Calculated properties

* orthorhombic NbWSbP (space group Imm2): r²SCAN D_calc 9.974 g/cm^3, average nearest-neighbor distance 2.551 angstrom, cell length a 3.431 angstrom, cell parameter along the b axis 3.460 angstrom, c 12.05 angstrom, average distance from the Sb site to its 6 nearest neighbors 2.760 angstrom
* cubic ordered Mg0.5Zn0.5Cu (space group Fm-3m): GGA-PBEsol D_calc 6.693 g/cm^3, average nearest-neighbor distance 2.595 angstrom, cell length a 5.992 angstrom, average distance from the Cu site to its 8 nearest neighbors 2.595 angstrom
* monoclinic LiAg2NbSe3S (space group Cm): HSE D_calc 4.047 g/cm^3, average nearest-neighbor distance 2.432 angstrom, cell length a 8.786 angstrom, cell parameter along the b axis 8.607 angstrom, c 6.347 angstrom, β (conventional cell) 91.96 deg
* W2Nb2S4TeSe3 (space group Pm): r2SCAN+rVV10 D_calc 6.974 g/cm^3, average nearest-neighbor distance 2.494 angstrom, cell length a 5.776 angstrom, cell parameter along the b axis 3.318 angstrom, c 13.14 angstrom, β (conventional cell) 98.56 deg
* orthorhombic InBAl3Sb5 (space group Imm2): r²SCAN D_calc 4.812 g/cm^3, average nearest-neighbor distance 2.602 angstrom, cell length a 4.269 angstrom, cell parameter along the b axis 4.270 angstrom, c 30.87 angstrom, average distance from the B site to its 4 nearest neighbors 2.460 angstrom
* tetragonal CsNaMg2Bi2 (space group P4mm): r²SCAN D_calc 4.729 g/cm^3, average nearest-neighbor distance 3.188 angstrom, cell length a 4.828 angstrom, c 9.377 angstrom, average distance from the Bi site to its 4 nearest neighbors 2.986 angstrom
* monoclinic BiPTe2I2 (space group Pm): r2SCAN+D3(BJ) D_calc 5.882 g/cm^3, average nearest-neighbor distance 2.856 angstrom, cell length a 6.905 angstrom, cell parameter along the b axis 4.132 angstrom, c 7.416 angstrom, β (conventional cell) 92.24 deg
* orthorhombic HfTi2Cu2NiAl3 (space group Amm2): r²SCAN D_calc 6.702 g/cm^3, average nearest-neighbor distance 2.477 angstrom, cell length a 3.856 angstrom, cell parameter along the b axis 11.00 angstrom, c 6.321 angstrom, average distance from the Cu site to its 9 nearest neighbors 2.622 angstrom
* triclinic Sn3GeRuP4 (space group P1): HSE D_calc 5.797 g/cm^3, average nearest-neighbor distance 2.436 angstrom, cell length a 5.306 angstrom, cell parameter along the b axis 6.011 angstrom, c 6.665 angstrom, average bond length from Ge to its 4 closest atoms 2.452 angstrom
* hexagonal Zr3Ti3Ga2P (space group P-62m): r²SCAN D_calc 6.088 g/cm^3, average nearest-neighbor distance 2.667 angstrom, cell length a 7.120 angstrom, c 3.652 angstrom, average distance from the Ga site to its 9 nearest neighbors 2.817 angstrom
* tetragonal Cu8Ag (space group I4/mmm): r²SCAN D_calc 9.392 g/cm^3, average nearest-neighbor distance 2.503 angstrom, cell length a 7.747 angstrom, c 3.631 angstrom, average distance from the Ag site to its 12 nearest neighbors 2.625 angstrom
* monoclinic SnO2 (space group C2/m): r²SCAN D_calc 6.534 g/cm^3, average nearest-neighbor distance 2.056 angstrom, cell length a 14.88 angstrom, cell parameter along the b axis 3.196 angstrom, c 4.840 angstrom, β (conventional cell) 93.22 deg; vs experiment: SnO2 (cassiterite, P42/mnm): density = 6.95 g/cm³ (single crystal)
* rhombohedral NaAuF2 (space group R-3m): GGA-PBEsol D_calc 7.203 g/cm^3, average nearest-neighbor distance 2.076 angstrom, average bond length from Au to its 2 closest atoms 2.022 angstrom
* tetragonal Ir (space group I4/mmm): r²SCAN D_calc 21.77 g/cm^3, average nearest-neighbor distance 2.647 angstrom, cell length a 3.329 angstrom, c 2.647 angstrom, average distance from the Ir site to its 10 nearest neighbors 2.690 angstrom; vs experiment: Ir (Fm-3m): density = 22.41 g/cm³ (293 K)
* cubic TiOsCoGa (space group F-43m): r²SCAN D_calc 11.53 g/cm^3, average nearest-neighbor distance 2.579 angstrom, cell length a 5.956 angstrom, average distance from the Os site to its 8 nearest neighbors 2.579 angstrom
* Na2TeBr4I2 (space group C2/m): r²SCAN D_calc 3.958 g/cm^3, average nearest-neighbor distance 2.849 angstrom, cell length a 13.22 angstrom, cell parameter along the b axis 7.808 angstrom, c 7.259 angstrom, β (conventional cell) 123.2 deg
* tetragonal MgTiN2 (space group I41/amd): r²SCAN D_calc 4.294 g/cm^3, average nearest-neighbor distance 2.069 angstrom, cell length a 4.238 angstrom, c 8.629 angstrom, average distance from the Ti site to its 6 nearest neighbors 2.098 angstrom
* orthorhombic ordered TaAs0.5P0.5 (space group Pmc21): r²SCAN D_calc 11.43 g/cm^3, average nearest-neighbor distance 2.523 angstrom, cell length a 3.449 angstrom, cell parameter along the b axis 6.425 angstrom, c 6.136 angstrom, average distance from the Ta site to its 6 nearest neighbors 2.624 angstrom
* orthorhombic Cd2Sn2S3Te (space group Amm2): rVV10 D_calc 5.553 g/cm^3, average nearest-neighbor distance 2.746 angstrom, cell length a 8.588 angstrom, cell parameter along the b axis 4.053 angstrom, c 11.79 angstrom, average distance from the Cd site to its 5 nearest neighbors 2.934 angstrom
* tetragonal Zn5GaSn (space group P4/mmm): r²SCAN D_calc 6.895 g/cm^3, average nearest-neighbor distance 2.671 angstrom, cell length a 4.092 angstrom, c 7.412 angstrom, average distance from the Zn site to its first coordination shell 2.921 angstrom
* orthorhombic Ta2VGe6 (space group C222): r²SCAN D_calc 10.07 g/cm^3, average nearest-neighbor distance 2.615 angstrom, cell length a 4.893 angstrom, cell parameter along the b axis 8.554 angstrom, c 6.685 angstrom, average distance from the V site to its 10 nearest neighbors 2.742 angstrom
* monoclinic Rb2NaInBr4 (space group P2/m): r²SCAN D_calc 3.576 g/cm^3, average nearest-neighbor distance 3.219 angstrom, cell length a 8.059 angstrom, cell parameter along the b axis 4.677 angstrom, c 8.196 angstrom, β (conventional cell) 109.2 deg
* monoclinic ZnCd3S2Te2 (space group Cm): r²SCAN D_calc 5.317 g/cm^3, average nearest-neighbor distance 2.532 angstrom, cell length a 14.26 angstrom, cell parameter along the b axis 4.296 angstrom, c 7.493 angstrom, β (conventional cell) 100.8 deg
* tetragonal BVO4 (space group I41/amd): r²SCAN D_calc 4.395 g/cm^3, average nearest-neighbor distance 1.534 angstrom, cell length a 5.968 angstrom, c 5.335 angstrom, average distance from the V site to its 8 nearest neighbors 1.973 angstrom